Formula  Symmetry  System  Theory  Remark  WF [eV]  measured
Au3In2Sb  C2/m  (010) surface, 7.9 Å film  PBE  -  4.04  -
NbTiO$_4$  No. 65  (010) surface, 10.2 Å thick film  PBE  -  4.25  -
GaTiSb  No. 43  (100) surface, 6.6 Å thick film  LDA  -  4.17  -
rock-salt ZrN  No. 225  (001) surface, 11.4 Å thick film  PBEsol  -  2.42  ZrN (Fm-3m): work function 3.9 eV
4H-Ag  -  (0001) surface, 11.9 Å thick film  PBE  -  4.50  Ag (Fm-3m): work function 4.26 eV (pure bulk)
InSc$_4$N$_5$  No. 12  (100) surface, 9.2 Å thick film  r2SCAN  -  3.47  -
ZrSSe  -  P$_{S}$ center in a sheet, substitution level 1/12  LDA  doubtful  6.29  -
NbSnSeS3  Pm  sheet, 1 layer  LDA  -  5.74  -
Co$_2$NiSi$_6$  No. 164  (11$\bar{2}$0) surface, 5.6 Å thick film  BLYP  -  4.47  -
PtCo2Si6  Immm  (001) surface, 17.1 Å film  PBE  -  4.87  -
vulcanite (CuTe)  No. 59  isolated sheet, 4L  PBE+D3(BJ)  -  4.42  -
WTaTe$_2$S$_2$  -  isolated sheet  LDA+SOC  doubtful  5.23  -
TaSnSe4  P2/m  sheet, 1 layer  PBE  -  5.31  -
CdCoIrSi  No. 99  (110) surface, 8.0 Å thick film  PBEsol  -  4.77  -
NbTaC$_2$  No. 166  (11$\bar{2}$0) surface, 6.3 Å thick film  PBE  -  4.19  -
PtRh  No. 166  (10$\bar{1}$0) surface, 4.7 Å thick film  r2SCAN  -  5.34  -